When substitutional Sn on the Ga site (Sn(Ga)) (site 4 of 4) in Ga₄TeSeS₂ (P3m1, No. 156) (1 of 16 replaced) is calculated with PBE+D3(BJ), the a-axis lattice constant is 3.807 Å, the cell length c is 15.87 Å, the average bond length at the dopant site (4 nearest neighbors) is 2.568 Å and the relative change in volume per atom is 1.204 %.